Calculated properties

formula; space group; case; theory; remark; result
InMg2AgSe4; I-42m, #121; In monovacancy (VIn); r²SCAN+rVV10 with HSE06 band edges; further charges may be stable; "(+1/+2) defect level above the top of the valence band 0.42 eV; (+1/+2) defect level below the bottom of the conduction band 1.80 eV; (0/+1) defect level above the top of the valence band 0.56 eV; (0/+1) defect level below the bottom of the conduction band 1.65 eV; (-1/0) defect level above the top of the valence band 1.20 eV; (-1/0) defect level below the bottom of the conduction band 1.01 eV"
Ti3SiN4; Pm-3m; (111) surface, ending in N (out of 4 N) over Ti3Si and, on the other side, ending in 3 N (out of 4 N) over Ti3Si; r²SCAN; -; isotropic part of the mean tensile surface stress 2.8 N/m
InBi3O6; R-3, #148; -; r²SCAN; -; calculated minimum vertical band gap in the presence of SOC 2.49 eV
CsAgHfTe3; P21/m; Te vacancy, site 2e at 0.53 0.25 0.87; r²SCAN+rVV10 with HSE06 band edges; further charges may be stable; "number of unpaired electrons (q = +2) 0.00; number of unpaired electrons (q = +1) 1"